B substituting for Ge (site 2 of 3) in SnGe3Te4 (Pm) (1 in 12) was studied in r²SCAN+rVV10, where its substitution energy E$_{sub}$ equals 2.41 eV. Within N12, a tin atom occupying an aluminum lattice site (SnAl) (site 1 of 2) in AlAs$_{3}$Ga$_{2}$ (R3) (1/8 substitution) (remark: doubtful: it includes the strain energy of another functional's geometry) is found to have a substitution energy E$_{sub}$ of 1.25 eV. A strontium atom occupying a niobium lattice site (SrNb) in 2H-NbS$_{2}$ (1/8 substitution) was studied in r²SCAN+D3(BJ)+SOC (remark: doubtful: it includes the strain energy of another functional's geometry), where its substitution energy E$_{sub}$ equals 2.62 eV. Within HSE06, a platinum atom occupying an aluminum lattice site (PtAl) in rhombohedral perovskite AlBiO$_{3}$ (1/8 substitution) (remark: doubtful: it includes the strain energy of another functional's geometry) is found to have a substitution energy E$_{sub}$ of 8.93 eV. Within GAM, an ytterbium atom occupying a calcium lattice site (YbCa) (site 1 of 2) in ordered CaIn$_{0.5}$Ga$_{0.5}$N (P4mm) (1/8 substitution) is found to have a substitution energy E$_{sub}$ of -0.42 eV. Na substituting for Pb (next to 6 Se) in Pb5Se2Te3 (C2/m) (1 in 15) was studied in BEEF-vdW (remark: doubtful: it includes the strain energy of another functional's geometry), where its substitution energy E$_{sub}$ equals -0.36 eV. A rhenium atom occupying a germanium lattice site (Re$_{Ge}$) in A15 GeV$_{3}$ (Pm$\bar{3}$n) (1/8 substitution) was studied in r²SCAN+SOC (remark: doubtful: it includes the strain energy of another functional's geometry), where its substitution energy E$_{sub}$ equals 0.33 eV. A platinum atom occupying a palladium lattice site (PtPd) in Cu$_{2}$PdSn$_{2}$ (P$\bar{6}$m2) (1/6 substitution) was studied in PBEsol, where its substitution energy E$_{sub}$ equals 0.12 eV. Within r2SCAN, a tellurium atom occupying an arsenic lattice site (TeAs) (site 3 of 3) in Al$_{5}$As$_{3}$BN$_{3}$ (P3m1) (1/12 substitution) is found to have a substitution energy E$_{sub}$ of 1.60 eV. A gold atom occupying a rhodium lattice site (Au$_{Rh}$) in CoRh$_{4}$V$_{4}$ (I4/mmm) (1/12 substitution) was studied in r²SCAN+SOC (remark: doubtful: it includes the strain energy of another functional's geometry), where its substitution energy E$_{sub}$ equals 1.05 eV. Within r²SCAN+rVV10, a strontium atom occupying a lutetium lattice site (SrLu) in M'-type LuO$_{4}$Ta (1/4 substitution) (remark: doubtful: it includes the strain energy of another functional's geometry) is found to have a substitution energy E$_{sub}$ of 4.75 eV. An yttrium atom occupying a zirconium lattice site (YZr) in K$_{2}$Li$_{2}$Te$_{4}$Zr (C2) (1/4 substitution) was studied in PBEsol, where its substitution energy E$_{sub}$ equals 0.15 eV. Within r²SCAN+SOC, a vanadium atom occupying a zirconium lattice site in AgPdZr (P4/nmm) (1/8 substitution) is found to have a substitution energy E$_{sub}$ of 1.09 eV. Within r²SCAN+rVV10, a platinum atom occupying a silver lattice site (PtAg) (site 2 of 3) in Ag$_{5}$Cu$_{4}$ (C2/m) (1/20 substitution) (remark: doubtful: it includes the strain energy of another functional's geometry) is found to have a substitution energy E$_{sub}$ of -0.46 eV. An iron atom occupying a gold lattice site (Fe$_{Au}$) in A15 AuV$_{3}$ (Pm$\bar{3}$n) (1/8 substitution) was studied in AM05 (remark: doubtful: it includes the strain energy of another functional's geometry), where its substitution energy E$_{sub}$ equals -0.72 eV. Within rVV10, a bromine atom occupying a selenium lattice site (BrSe) (site 5 of 5) in Hf$_{2}$SSe$_{5}$Ti (Cm) (1/15 substitution) is found to have a substitution energy E$_{sub}$ of -0.71 eV.